Computed values

Within r²SCAN, a sheet of GeBi2Te4 (R3m) (2 layers) (remark: doubtful) is found to have an ionization energy of 4.2 eV.

The point defect P_S (site 3 of 3) in TaMoS3Se (P3m1) (1-in-12 replacement) was studied in vdW-DF2, where its density of states within about 0.4 eV of the Fermi level equals 0.373 states/eV per atom.